Simulation summary

According to r2SCAN+rVV10, ordered Hg₀.₁₂₅Zn₀.₈₇₅S (space group P3m1, no. 156) has a density of 4.73 g/cm^3, a formation energy ΔEcp relative to the most competing phases of 18 meV per atom and a cohesive energy Ec of 3.19 eV/atom.
At the r2SCAN level, delta-FeAl₃Si₂(001) (space group Pbcn, no. 60) (ISPIN = 1) shows a surface energy σ of 1.43 J/m².
According to r2SCAN, UZrN₂ (space group R3̄m, no. 166) has a magnetization M of 0.53 μB/atom.
According to r2SCAN, Hg₅Ga₆O₁₄ (space group Cmc2₁, no. 36) has an E_form of -1.31 eV/atom.